Calculations on an F atom (bonded to Xe) of intact adsorbed XeF2 on monoclinic ZrO₂(1̄11) hydroxylated to 4.5 bridged OH groups/nm² (coverage 0.75 × 10¹⁴ cm⁻²) with r²SCAN+rVV10 (remark: at best metastable, as a reacted form is lower) yield a bond distance R(F–Xe) of 1.97 Å and a height relative to the topmost heavy atom of the surface before adsorption of 2.6 Å.